PET-MAD-S 1.6 (machine-learned potential) gives Zr2Pt3 (I4/mmm) a lowest optical phonon at the zone centre (negative if imaginary) of 58.45 cm⁻¹.